{"compound": "W₃MoS₃Te₅", "space_group": "P1, no. 1", "system": "point defect Sb_S (site 3 of 3), 1/6 substitution", "method": "HSE", "remark": "doubtful: it includes the strain energy of another functional's geometry", "substitution energy E_sub [eV]": 2.13}
{"compound": "V₃W₃N₄ (vanadium tungsten nitride)", "space_group": "P4mm, no. 99", "system": "(1 1 0) surface plane, 6.1 Å thick film", "method": "HSE", "workfunction [eV]": 3.76}
{"compound": "Co3Ni", "space_group": "P63/mmc", "system": "Pt substituting for Ni, 1 in 6", "method": "vdW-DF-cx", "remark": "doubtful: it includes the strain energy of another functional's geometry", "substitution energy E_sub [eV]": -0.05}
{"compound": "B2 FeSi(1 1 0) surface", "system": "17.4 Å thick film", "method": "rMS-RPBEl", "remark": "doubtful: it includes the strain energy of another functional's geometry", "E_surf [J/m^2]": 1.95}
{"compound": "ScGe₂ (scandium germanide)", "space_group": "Cmcm, no. 63", "method": "r²SCAN", "E_form [eV per atom]": -0.59}
{"compound": "InVO₄-III", "system": "point defect Pd_V, 1/6 substitution", "method": "r2SCANh", "calculated widest gap in the density of states around EF [eV]": 1.630, "calculated E_LUMO − E_HOMO [eV]": 1.630, "net μ_spin per cell [Bohr magnetons]": 1, "largest local spin magnetic moment μ_spin [Bohr magnetons]": 0.380}
{"compound": "Na₃Ca₃AlSb₄ (sodium calcium aluminum antimonide)", "space_group": "P6₃mc, no. 186", "system": "point defect Hᵢ×, cell size N_atoms = 44", "method": "DD-RSH-CAM", "calculated widest gap in the density of states around EF [eV]": 0.796, "largest local spin magnetic moment μ_spin [Bohr magnetons]": 0.064}
{"compound": "cubic BAs", "space_group": "F-43m", "system": "Ga substituting for B, 1 in 16", "measured": "undoped BAs (zincblende, F-43m): band gap = 1.82 eV", "method": "GGA-PBEsol", "calculated widest gap in the density of states around EF [eV]": 0.996, "calculated E_LUMO − E_HOMO [eV]": 0.996}
{"compound": "Rb2RuCl5Br", "space_group": "I4mm", "system": "(100) surface, 10.6 Å film", "method": "HSEsol", "electron affinity [eV]": 5.61}
{"compound": "Cu3InP2O8", "space_group": "C2/m", "method": "HSE", "theoretical density [g/cm³]": 5.068, "average nearest-neighbor distance [Å]": 1.666, "a [Å]": 8.360, "length of lattice vector b [Å]": 5.590, "lattice parameter c [Å]": 6.978, "conventional-cell β [degrees]": 95.39}
{"compound": "BaTiNiAs₂ (barium titanium nickel arsenide)", "space_group": "I4̄m2, no. 119", "method": "HSE", "calculated direct band gap [eV]": 0.454}
{"compound": "MnVSe3", "space_group": "Pm", "method": "PBEsol+DMFT", "highest long-lived on-site d-electron moment in the paramagnetic (PM) phase [Bohr magnetons]": 3.771, "largest instantaneous d-shell moment m_inst [Bohr magnetons]": 3.911}
{"compound": "Pt-Pd-Au compound Pt₉Pd₂Au", "space_group": "P4/mmm, no. 123", "system": "point defect Ni_Pt (site 3 of 4), 1/36 substitution", "method": "r²SCAN", "a [Å]": 3.948, "lattice parameter c [Å]": 11.79, "average distance from the dopant site to its 12 nearest neighbors [Å]": 2.736, "lattice volume change on a per-atom basis [%]": -0.424}
{"compound": "V-Mo-Fe compound V₆MoFe", "space_group": "Pm3̄, no. 200", "system": "point defect Va_Mo×, supercell size: 32 atoms, reference: pure elements", "method": "HSE", "remark": "doubtful: it includes the strain energy of another functional's geometry", "formation energy E_f [eV]": 2.37}
{"compound": "Mg-Au-Ag-Al compound MgAu₂AgAl₂", "space_group": "P3̄m1, no. 164", "system": "(112̄0) surface plane, 9.0 Å thick film", "method": "N12", "E_surf [J/m^2]": 1.06}
{"compound": "Mg₂CdHgZn₄Te₈", "space_group": "Amm2, no. 38", "method": "r²SCAN", "E_form [eV per atom]": -0.63}